Computed values

Q: What does r2SCAN+rVV10 give for SiCl4 (P21/c)?
A: The field gradient Vzz (Si) is 0.062 ×10²¹ V/m² and the field gradient's asymmetry (Si) is 0.92.

Q: What does r2SCAN meta-GGA give for Sc2ZrZnN (P4/mmm)?
A: The field gradient Vzz (N) is -0.41 ×10²¹ V/m², the field gradient's asymmetry (N) is 0.00, the quadrupole coupling size (N) is 0.203 MHz and the highest NQR line (N) is 0.153 MHz.